First-principles data

Crystal, Symmetry, System, Functional, Work function Φ [eV]
Hf₂PdNi₃Al₂(11-20) surface, P3m1, 8.2 Å thick, DFT-r2SCAN, 4.44